Relaxed structures from a DFT study of these cases:
- an O vacancy with 2 N in place of 2 O beside it near the interface of Al2O3 on Si(001)
- an O vacancy near the interface of Al2O3 on Si(001)

They can include metastable forms and reference structures, such as a clean host or a free molecule. Learned potentials proposed many of the starting structures, and made any amorphous part.

A periodic cell (Al54H4N2O90Si104, charge +1, net moment 1 μB), relaxed in HSE06:
254
Lattice="10.8885 0 0 0 10.8885 0 0.0498 0.3116 31.9149" pbc="T T T"
O 1.434 4.221 0.073
O 4.008 7.069 0.131
Si 0.227 5.28 0.546
Si 5.091 5.909 0.54
Si 5.989 10.419 0.505
Si 8.36 2.57 0.55
Si 10.684 0.445 0.688
Si 2.541 3.17 0.735
Si 3.02 8.233 0.73
Si 7.716 8.755 0.665
Si 6.856 1.325 1.847
Si 1.368 6.942 1.832
Si 9.547 4.153 1.887
Si 6.782 6.963 1.857
Si 9.48 9.692 1.894
Si 1.405 1.54 1.994
Si 4.097 4.326 1.997
Si 4.293 9.663 2.006
Si 2.823 0.136 3.246
Si 5.502 2.818 3.164
Si 8.184 5.576 3.172
Si 0.014 8.3 3.185
Si 10.869 2.846 3.346
Si 2.697 5.642 3.329
Si 8.19 0.124 3.36
Si 5.52 8.255 3.385
Si 4.138 1.515 4.61
Si 6.842 4.197 4.552
Si 9.54 6.939 4.572
Si 1.402 9.654 4.561
Si 9.544 1.485 4.703
Si 1.368 4.23 4.661
Si 4.092 6.942 4.691
Si 6.864 9.624 4.718
Si 0.057 0.104 5.974
Si 5.466 0.133 6.002
Si 2.754 2.851 5.979
Si 8.171 2.875 5.994
Si 5.48 5.536 5.958
Si 10.891 5.596 5.985
Si 2.731 8.32 5.993
Si 8.227 8.259 6.024
Si 1.399 1.472 7.346
Si 4.123 4.199 7.332
Si 1.383 6.949 7.348
Si 6.835 6.889 7.349
Si 9.594 9.642 7.346
Si 6.822 1.501 7.358
Si 9.544 4.224 7.354
Si 4.093 9.656 7.366
Si 2.736 0.115 8.735
Si 8.215 0.126 8.674
Si 0.016 2.832 8.694
Si 5.453 2.851 8.717
Si 2.768 5.569 8.673
Si 8.194 5.558 8.737
Si 0.042 8.302 8.723
Si 5.467 8.263 8.697
Si 1.403 4.206 10.015
Si 6.856 9.642 10.016
Si 4.099 1.481 10.072
Si 9.54 1.473 10.085
Si 6.837 4.179 10.085
Si 4.124 6.887 10.083
Si 9.565 6.952 10.066
Si 1.369 9.652 10.118
Si 5.521 0.126 11.366
Si 2.712 2.836 11.406
Si 0.053 5.567 11.365
Si 2.748 8.255 11.419
Si 8.203 8.316 11.419
Si 10.865 0.119 11.49
Si 8.155 2.799 11.466
Si 5.518 5.539 11.465
Si 9.539 4.247 12.695
Si 4.165 9.649 12.666
Si 1.319 1.532 12.812
Si 4.164 4.091 12.754
Si 1.38 6.891 12.781
Si 6.898 6.949 12.8
Si 6.813 1.407 12.876
Si 9.473 9.667 12.889
Si 2.834 5.489 14.02
Si 2.811 11.015 13.968
Si 8.295 5.576 14.148
Si 10.849 8.234 14.138
Si 5.531 8.367 14.077
Si 10.785 2.948 14.151
Si 5.418 2.699 14.25
Si 8.067 10.954 14.388
Si 1.445 9.656 15.244
Si 4.239 6.882 15.278
Si 6.889 4.149 15.355
Si 1.46 4.183 15.384
Si 4.033 1.24 15.642
Si 9.472 1.553 15.632
Si 9.609 6.904 15.667
Si 6.679 9.547 15.801
Si 0.53 0.547 16.393
Si 2.772 8.215 16.473
Si 2.172 2.275 16.585
Si 5.763 5.708 16.63
Si 0.614 5.892 16.722
Si 7.939 7.95 17.031
O 1.68 7.133 17.095
Si 4.937 10.523 17.27
O 6.87 6.712 17.37
O 3.765 9.092 17.623
H 4.933 5.082 17.675
H 0.221 0.206 17.816
Si 8.779 1.96 17.946
O 2.146 2.437 18.247
O 0.52 5.174 18.186
O 8.494 8.605 18.389
O 8.317 3.37 18.47
N 5.218 0.294 18.791
N 8.654 0.785 19.157
Al 1.605 0.952 19.276
Al 0.99 3.727 19.275
O 1.645 10.111 19.261
Al 3.79 8.435 19.385
O 5.479 7.788 19.47
Al 6.811 0.773 19.637
O 0.247 2.106 19.616
O 2.421 4.723 19.719
Al 1.192 6.151 19.726
O 5.367 4.862 19.811
O 2.319 7.58 19.82
O 7.944 5.607 19.892
Al 6.299 6.279 19.922
Al 8.65 9.438 19.915
O 10.776 7.33 20.127
Al 7.655 3.799 20.196
O 6.564 2.363 20.331
Al 0.912 8.889 20.319
Al 4.306 0.252 20.461
O 0.054 4.85 20.486
O 2.792 1.15 20.58
Al 9.778 1.548 20.616
Al 3.904 4.517 20.604
O 7.083 10.124 20.556
Al 9.281 6.484 20.726
O 10.188 9.809 20.686
O 4.243 9.419 20.785
O 8.266 8.011 21.093
Al 5.957 8.708 21.05
O 9.08 3.092 21.179
O 4.121 3.106 21.652
O 6.053 6.837 21.658
O 5.28 0.752 21.865
O 3.448 5.615 22.004
O 10.586 0.958 22.051
Al 2.685 2.108 22.052
Al 5.85 2.539 22.076
O 6.955 4.104 22.053
O 1.373 9.279 22.088
O 1.474 3.403 22.161
Al 10.587 4.388 22.174
O 9.139 5.615 22.298
Al 10.598 10.06 22.495
Al 4.713 6.557 22.737
O 6.233 9.153 22.79
O 7.399 1.688 22.883
Al 8.252 8.425 22.86
Al 6.714 10.939 22.86
Al 8.375 3.133 22.959
Al 2.225 4.785 22.967
O 0.764 5.709 23.039
Al 7.322 5.55 23.136
O 10.04 8.341 23.169
O 8.402 10.212 23.203
O 3.986 7.997 23.317
O 2.076 1.124 23.355
Al 2.446 8.838 23.392
O 10.119 3.152 23.484
Al 0.309 1.706 23.659
O 5.336 2.772 23.947
O 5.543 5.583 23.912
O 7.682 7.148 23.941
Al 0.046 7.043 23.971
O 7.991 4.323 24.334
Al 5.006 9.246 24.273
O 10.706 10.863 24.254
O 3 4.128 24.377
O 5.803 10.881 24.484
O 1.486 7.933 24.585
O 3.252 9.936 24.565
Al 4.767 4.243 24.668
Al 9.094 10.485 24.83
Al 2.22 0.515 25.096
Al 5.14 1.47 25.075
O 1.046 2.046 25.409
O 10.286 6.168 25.356
Al 8.903 5.074 25.604
Al 7.394 7.69 25.638
O 5.713 8.324 25.641
O 3.504 1.648 25.676
O 8.548 9.048 25.676
Al 2.342 3.196 25.858
O 8.538 0.602 26.181
Al 1.981 8.432 26.245
O 4.499 4.377 26.444
O 7.739 6.112 26.429
O 1.508 10.232 26.423
O 1.873 4.94 26.521
O 5.911 2.054 26.561
O 9.896 4.239 26.821
O 3.473 7.465 26.757
Al 0.299 5.74 26.924
Al 3.408 5.726 27.062
Al 7.37 1.386 27.196
O 0.795 7.518 27.195
Al 8.237 9.772 27.346
Al 5.209 8.135 27.42
O 2.77 2.924 27.738
Al 4.744 2.888 27.665
O 7.269 8.297 27.66
Al 0.447 10.879 27.728
O 9.962 9.74 27.9
Al 9.702 2.992 28.008
O 7.992 2.66 28.183
Al 7.634 6.596 28.161
O 7.069 10.897 28.223
O 10.635 1.526 28.341
O 5.671 6.56 28.252
O 4.706 9.444 28.379
O 9.449 6.893 28.533
Al 10.632 8.155 28.479
O 0.543 5.228 28.679
O 4.454 1.371 28.764
O 3.338 5.3 28.836
Al 2.728 1.562 28.948
O 5.622 3.801 28.937
Al 1.936 4.207 28.892
O 1.821 10.962 28.933
Al 5.47 10.767 29.132
O 7.98 5.232 29.285
Al 5.023 5.42 29.413
Al 7.301 3.649 29.532
Al 9.834 5.417 29.625
O 9.932 3.524 29.691
O 1.671 2.705 29.89
O 0.55 8.634 29.864
Al 10.874 2.081 30.186
Al 1.412 9.964 30.38
O 5.702 10.917 30.851
O 0.417 0.453 31.046
O 5.52 5.565 31.036
O 7.542 3.168 31.153
O 10.313 6.011 31.174
H 8.19 8.682 31.201
O 2.604 9.589 31.514
H 3.392 2.838 31.574
O 9.78 1.983 31.887

A periodic cell (Al54H4N2O90Si104), relaxed in HSE06:
254
Lattice="10.8885 0 0 0 10.8885 0 0.0498 0.3116 31.9149" pbc="T T T"
O 1.438 4.242 0.085
O 4.033 7.104 0.128
Si 0.23 5.297 0.544
Si 5.106 5.933 0.533
Si 6.011 10.433 0.507
Si 8.373 2.59 0.553
Si 10.702 0.467 0.678
Si 2.556 3.191 0.712
Si 3.035 8.26 0.723
Si 7.744 8.775 0.658
Si 6.88 1.341 1.846
Si 1.388 6.961 1.818
Si 6.808 6.982 1.845
Si 9.565 4.169 1.892
Si 9.508 9.713 1.885
Si 1.433 1.558 1.979
Si 4.117 4.343 1.98
Si 4.315 9.682 2.003
Si 5.532 2.846 3.149
Si 2.856 0.164 3.238
Si 8.213 5.603 3.167
Si 0.049 8.326 3.174
Si 8.225 0.146 3.35
Si 0.015 2.866 3.336
Si 2.724 5.663 3.312
Si 5.553 8.277 3.376
Si 6.875 4.221 4.542
Si 4.179 1.545 4.597
Si 1.404 4.253 4.646
Si 9.577 6.966 4.559
Si 1.44 9.677 4.55
Si 9.583 1.503 4.692
Si 4.126 6.959 4.674
Si 6.903 9.648 4.704
Si 5.519 5.563 5.944
Si 0.102 0.128 5.962
Si 5.519 0.168 5.984
Si 2.798 2.882 5.964
Si 8.214 2.899 5.978
Si 0.046 5.625 5.968
Si 2.775 8.342 5.977
Si 8.273 8.292 6.009
Si 1.45 1.498 7.325
Si 4.169 4.227 7.32
Si 9.593 4.247 7.33
Si 6.88 6.922 7.324
Si 1.429 6.971 7.335
Si 4.147 9.688 7.331
Si 9.646 9.667 7.337
Si 6.879 1.527 7.352
Si 2.795 0.14 8.701
Si 8.285 0.159 8.673
Si 0.074 2.864 8.669
Si 5.505 2.882 8.702
Si 2.819 5.598 8.665
Si 8.246 5.59 8.7
Si 0.098 8.328 8.713
Si 5.525 8.312 8.666
Si 4.157 1.497 10.044
Si 1.46 4.222 10.005
Si 4.175 6.952 10.045
Si 9.616 6.965 10.039
Si 6.918 9.674 10.003
Si 9.63 1.506 10.078
Si 6.893 4.226 10.053
Si 1.445 9.68 10.092
Si 5.58 0.159 11.35
Si 0.112 5.593 11.344
Si 2.768 2.832 11.388
Si 8.226 2.853 11.419
Si 5.578 5.621 11.409
Si 2.817 8.3 11.418
Si 8.278 8.341 11.396
Si 0.096 0.15 11.477
Si 4.2 4.188 12.651
Si 9.623 4.255 12.679
Si 4.244 9.685 12.678
Si 6.911 1.455 12.809
Si 1.434 6.922 12.757
Si 6.922 7.019 12.79
Si 9.586 9.684 12.827
Si 1.44 1.521 12.864
Si 2.855 5.494 13.993
Si 2.98 0.144 14.088
Si 5.473 2.806 14.108
Si 10.834 2.911 14.146
Si 8.414 5.668 14.101
Si 0.061 8.278 14.136
Si 5.595 8.435 14.13
Si 8.212 10.995 14.266
Si 6.756 4.445 15.13
Si 4.208 6.931 15.231
Si 1.554 9.648 15.312
Si 1.488 4.17 15.367
Si 9.461 1.58 15.63
Si 4.269 1.461 15.651
Si 9.654 6.977 15.67
Si 6.804 9.746 15.737
Si 0.568 0.588 16.329
Si 2.255 2.277 16.564
Si 5.77 5.86 16.642
Si 2.725 8.094 16.624
Si 0.542 5.789 16.738
Si 7.978 8.113 16.985
O 1.594 7.001 17.108
Si 5.886 0.597 17.249
O 6.889 6.892 17.236
H 5.066 5.163 17.73
H 0.273 0.28 17.762
Si 8.159 1.757 17.795
O 3.607 8.645 17.822
O 2.155 2.371 18.22
O 0.416 5.058 18.192
O 8.053 3.252 18.393
O 8.478 8.697 18.392
N 5.295 0.383 18.821
N 8.585 0.749 19.213
Al 1.015 3.642 19.237
Al 1.559 0.863 19.254
O 1.473 10.036 19.267
Al 3.753 8.253 19.489
O 0.274 2.062 19.618
O 2.441 4.671 19.637
O 5.482 7.652 19.614
Al 6.778 0.816 19.822
O 5.319 4.773 19.832
Al 1.13 6.059 19.783
Al 8.607 9.67 19.842
O 7.888 5.578 19.866
O 2.23 7.482 20.002
Al 7.604 3.762 20.105
Al 6.243 6.165 20.091
O 10.668 7.223 20.12
Al 0.824 8.801 20.345
O 6.51 2.398 20.432
Al 4.31 11.071 20.382
O 2.784 1.057 20.527
Al 9.745 1.605 20.541
Al 3.849 4.44 20.615
O 0.194 4.689 20.551
Al 9.104 6.595 20.724
O 10.105 9.695 20.737
O 7.056 10.182 20.713
O 4.27 9.367 20.766
O 9.015 3.129 21.137
O 8.052 8.032 21.104
Al 6.02 8.665 21.069
O 4.054 3.046 21.674
O 6.049 6.649 21.821
O 5.202 0.73 21.861
O 10.522 0.949 21.987
O 3.367 5.509 22.041
Al 2.717 1.928 22.053
Al 5.785 2.53 22.123
O 6.877 4.094 22.125
O 1.307 9.239 22.099
Al 10.421 4.407 22.15
O 9.068 5.664 22.256
O 1.446 3.148 22.374
Al 10.55 10.059 22.485
Al 4.606 6.481 22.794
O 6.183 9.086 22.829
Al 6.649 10.897 22.84
O 7.318 1.663 22.92
Al 8.184 8.423 22.89
Al 8.268 3.128 22.967
Al 2.138 4.647 23
O 0.689 5.606 23.054
Al 7.195 5.574 23.152
O 9.972 8.307 23.156
O 8.333 10.199 23.25
O 2.094 0.906 23.322
O 3.92 7.973 23.29
O 10.01 3.151 23.439
Al 2.371 8.795 23.395
Al 0.34 1.779 23.508
Al 10.867 6.993 23.935
O 5.255 2.749 23.985
O 5.447 5.595 24.028
O 7.655 7.138 23.989
O 10.68 10.868 24.213
Al 4.946 9.185 24.29
O 7.927 4.345 24.351
O 2.952 4.146 24.459
O 5.688 10.84 24.463
O 1.419 7.859 24.564
Al 4.72 4.218 24.728
O 3.147 9.773 24.72
Al 9.082 10.496 24.835
Al 2.107 0.459 25.078
Al 5.056 1.423 25.086
O 1.005 2.059 25.302
O 10.247 6.158 25.361
Al 8.853 5.081 25.608
O 3.418 1.575 25.67
Al 7.375 7.698 25.664
O 5.685 8.311 25.669
O 8.535 9.058 25.71
Al 2.298 3.138 25.853
O 8.517 0.606 26.2
Al 1.971 8.458 26.179
O 1.394 10.239 26.428
O 4.49 4.363 26.5
O 7.717 6.125 26.466
O 5.845 2.014 26.571
O 1.835 4.892 26.631
O 9.855 4.247 26.829
O 3.442 7.454 26.76
Al 0.259 5.765 26.926
Al 3.394 5.722 27.071
Al 7.329 1.384 27.192
O 0.776 7.539 27.179
Al 5.169 8.133 27.434
Al 8.211 9.777 27.366
O 2.754 2.88 27.713
Al 4.723 2.882 27.692
O 7.233 8.312 27.69
Al 0.391 10.882 27.748
Al 9.652 3 28.005
O 9.919 9.747 27.964
O 7.943 2.665 28.182
Al 7.606 6.615 28.185
O 7.037 10.905 28.236
O 10.601 1.542 28.339
O 5.64 6.564 28.272
O 4.672 9.44 28.407
Al 10.628 8.158 28.483
O 9.417 6.923 28.565
O 0.49 5.261 28.694
O 4.427 1.372 28.806
Al 1.89 4.221 28.777
O 3.315 5.287 28.843
O 1.789 10.968 28.93
Al 2.699 1.565 28.95
O 5.601 3.793 28.968
Al 5.446 10.767 29.141
O 7.953 5.246 29.304
Al 4.994 5.413 29.419
Al 7.284 3.658 29.544
Al 9.804 5.435 29.632
O 9.888 3.532 29.69
O 1.638 2.74 29.853
O 0.557 8.622 29.875
Al 10.86 2.106 30.167
Al 1.406 9.967 30.373
O 5.711 10.921 30.859
O 0.416 0.47 31.037
O 5.518 5.575 31.036
O 7.536 3.184 31.17
O 10.288 6.016 31.191
H 8.217 8.708 31.194
H 3.391 2.866 31.537
O 2.603 9.619 31.517
O 9.792 2.007 31.892

A periodic cell (Al54H4N2O90Si104, charge -1, net moment 1 μB), relaxed in HSE06:
254
Lattice="10.8885 0 0 0 10.8885 0 0.0498 0.3116 31.9149" pbc="T T T"
O 1.434 4.237 0.086
O 4.035 7.104 0.124
Si 0.229 5.296 0.545
Si 5.107 5.932 0.532
Si 6.013 10.431 0.508
Si 8.376 2.589 0.551
Si 10.706 0.468 0.677
Si 2.555 3.19 0.715
Si 3.036 8.259 0.723
Si 7.746 8.774 0.661
Si 6.882 1.341 1.846
Si 1.389 6.961 1.819
Si 6.809 6.981 1.846
Si 9.565 4.169 1.893
Si 9.512 9.714 1.885
Si 1.434 1.557 1.982
Si 4.118 4.343 1.979
Si 4.316 9.681 2.004
Si 2.858 0.164 3.242
Si 5.534 2.847 3.151
Si 8.213 5.603 3.17
Si 0.051 8.327 3.176
Si 0.016 2.867 3.34
Si 2.727 5.663 3.314
Si 8.228 0.147 3.352
Si 5.555 8.277 3.378
Si 6.875 4.222 4.546
Si 4.181 1.546 4.601
Si 1.406 4.254 4.65
Si 9.579 6.967 4.563
Si 1.442 9.677 4.555
Si 9.584 1.505 4.697
Si 4.127 6.96 4.679
Si 6.905 9.649 4.707
Si 0.103 0.13 5.968
Si 5.521 0.17 5.989
Si 2.801 2.884 5.969
Si 8.215 2.902 5.982
Si 0.048 5.626 5.973
Si 5.52 5.565 5.951
Si 2.776 8.344 5.984
Si 8.274 8.293 6.015
Si 1.452 1.501 7.332
Si 4.17 4.229 7.329
Si 9.593 4.251 7.336
Si 6.882 6.924 7.332
Si 1.431 6.972 7.344
Si 4.149 9.691 7.338
Si 9.646 9.669 7.344
Si 6.88 1.532 7.358
Si 2.8 0.146 8.71
Si 8.285 0.164 8.678
Si 0.074 2.868 8.675
Si 5.509 2.886 8.712
Si 2.821 5.601 8.676
Si 8.248 5.593 8.711
Si 0.097 8.33 8.72
Si 5.527 8.315 8.674
Si 1.456 4.225 10.013
Si 6.92 9.681 10.009
Si 4.158 1.505 10.057
Si 9.63 1.51 10.086
Si 6.895 4.229 10.068
Si 4.182 6.952 10.057
Si 9.614 6.972 10.053
Si 1.448 9.682 10.096
Si 5.586 0.167 11.359
Si 2.768 2.845 11.399
Si 8.232 2.855 11.434
Si 0.109 5.596 11.356
Si 5.583 5.625 11.427
Si 2.82 8.303 11.422
Si 8.267 8.346 11.407
Si 0.098 0.153 11.482
Si 4.211 4.179 12.666
Si 9.615 4.273 12.7
Si 4.247 9.688 12.681
Si 6.903 1.467 12.828
Si 1.439 6.925 12.764
Si 6.942 7.015 12.811
Si 9.587 9.687 12.832
Si 1.442 1.525 12.87
Si 2.87 5.506 13.993
Si 2.983 0.147 14.089
Si 5.511 2.857 14.121
Si 10.832 2.917 14.147
Si 8.359 5.638 14.126
Si 0.061 8.28 14.141
Si 5.588 8.428 14.13
Si 8.219 11.003 14.271
Si 6.951 4.232 15.335
Si 4.233 6.912 15.262
Si 1.567 9.639 15.315
Si 1.501 4.171 15.358
Si 4.296 1.476 15.618
Si 9.487 1.574 15.644
Si 9.651 6.953 15.651
Si 6.815 9.735 15.732
Si 0.595 0.586 16.322
Si 2.28 2.275 16.545
Si 5.809 5.798 16.599
Si 2.74 8.082 16.608
Si 0.55 5.787 16.733
Si 7.981 8.086 16.98
O 1.597 7 17.117
Si 5.9 0.601 17.225
O 6.896 6.867 17.234
H 5.065 5.181 17.713
H 0.32 0.289 17.764
Si 8.185 1.755 17.77
O 3.6 8.652 17.821
O 2.17 2.366 18.208
O 0.433 5.053 18.195
O 8.077 3.227 18.428
O 8.471 8.678 18.396
N 5.312 0.377 18.806
N 8.61 0.733 19.206
Al 1.567 0.85 19.229
Al 1.049 3.627 19.217
O 1.476 10.022 19.281
Al 3.751 8.251 19.478
O 0.293 2.057 19.617
O 2.475 4.663 19.617
O 5.475 7.636 19.617
Al 6.804 0.808 19.782
Al 1.144 6.042 19.765
Al 8.622 9.685 19.817
O 5.369 4.726 19.854
O 7.9 5.57 19.863
O 2.237 7.469 20.009
Al 7.588 3.754 20.107
Al 6.252 6.154 20.066
O 10.676 7.201 20.119
Al 0.828 8.78 20.34
Al 4.331 11.066 20.363
O 2.799 1.046 20.505
Al 9.754 1.609 20.525
O 6.528 2.362 20.451
Al 3.872 4.418 20.603
O 0.244 4.662 20.56
Al 9.1 6.6 20.71
O 10.104 9.665 20.738
O 7.063 10.189 20.718
O 4.283 9.364 20.755
O 9.024 3.131 21.142
O 8.04 8.023 21.103
Al 6.032 8.662 21.051
O 4.063 3.032 21.675
O 6.061 6.615 21.814
O 5.179 0.718 21.883
O 10.52 0.936 21.976
Al 2.747 1.886 22.047
O 3.374 5.486 22.034
Al 5.789 2.509 22.126
O 6.884 4.071 22.131
Al 10.404 4.398 22.129
O 1.308 9.219 22.098
O 9.072 5.667 22.247
O 1.469 3.097 22.395
Al 10.555 10.047 22.474
Al 4.612 6.465 22.777
O 6.183 9.068 22.82
Al 6.648 10.88 22.823
O 7.319 1.645 22.938
Al 8.186 8.41 22.88
Al 8.273 3.109 22.968
Al 2.14 4.618 22.984
O 0.69 5.576 23.053
Al 7.197 5.564 23.134
O 9.973 8.292 23.154
O 2.11 0.86 23.313
O 3.925 7.957 23.281
O 8.33 10.182 23.25
O 10.017 3.143 23.433
Al 2.373 8.775 23.388
Al 0.356 1.776 23.48
Al 10.871 6.972 23.918
O 5.256 2.739 23.988
O 5.449 5.589 24.025
O 7.659 7.126 23.983
O 10.686 10.854 24.205
O 7.933 4.337 24.347
Al 4.953 9.164 24.281
O 2.954 4.143 24.461
O 5.686 10.819 24.461
O 1.422 7.833 24.554
Al 4.723 4.212 24.72
O 3.141 9.732 24.742
Al 9.088 10.483 24.826
Al 2.102 0.44 25.068
Al 5.059 1.406 25.078
O 1.012 2.044 25.287
O 10.253 6.151 25.357
Al 8.86 5.075 25.599
O 3.42 1.553 25.66
Al 7.383 7.688 25.653
O 5.693 8.298 25.666
O 8.542 9.046 25.711
Al 2.306 3.117 25.838
O 8.522 0.592 26.198
Al 1.987 8.456 26.157
O 1.391 10.232 26.426
O 4.502 4.355 26.495
O 7.726 6.119 26.464
O 5.847 1.998 26.568
O 1.841 4.877 26.642
O 9.861 4.241 26.823
O 3.452 7.444 26.755
Al 0.266 5.764 26.917
Al 3.406 5.713 27.062
Al 7.334 1.374 27.186
O 0.788 7.536 27.169
Al 5.178 8.125 27.429
Al 8.217 9.769 27.361
O 2.767 2.867 27.699
Al 4.731 2.875 27.686
O 7.236 8.308 27.694
Al 0.393 10.877 27.744
Al 9.656 2.995 27.998
O 9.923 9.742 27.963
O 7.948 2.66 28.174
Al 7.613 6.613 28.181
O 7.044 10.9 28.236
O 10.603 1.538 28.334
O 5.647 6.556 28.269
O 4.68 9.433 28.403
Al 10.639 8.154 28.473
O 9.424 6.922 28.561
Al 1.894 4.218 28.745
O 0.494 5.262 28.688
O 4.434 1.366 28.806
O 3.323 5.277 28.834
Al 2.705 1.561 28.943
O 1.794 10.966 28.926
O 5.609 3.786 28.963
Al 5.453 10.76 29.139
O 7.96 5.243 29.299
Al 4.999 5.406 29.416
Al 7.293 3.653 29.538
Al 9.811 5.433 29.627
O 9.891 3.529 29.682
O 1.642 2.742 29.834
O 0.566 8.62 29.867
Al 10.866 2.107 30.163
Al 1.41 9.966 30.37
O 5.715 10.914 30.858
O 0.422 0.471 31.033
O 5.518 5.574 31.033
O 7.543 3.181 31.164
O 10.292 6.013 31.187
H 8.217 8.709 31.195
H 3.382 2.862 31.534
O 2.606 9.617 31.513
O 9.797 2.007 31.886
